compound & space group & system & functional & remark & electronic density of states near the Fermi level (within about 0.2 eV) [states/eV per atom] \\
\hline
Ag & - & (111)-oriented surface, 4.8 Å thick film & SCAN & - & 0.284 \\
AcH2 & Fm-3m & (111)-oriented surface, 16.9 Å thick film & r2SCAN & - & 0.228 \\
CoFeSi4 & C2/m & (001)-oriented surface, 6.4 Å thick film & PBEsol & doubtful & 0.625 \\
trigonal BaSi2 & - & (11-20)-oriented surface, 6.1 Å thick film & r2SCAN & - & 0.522 \\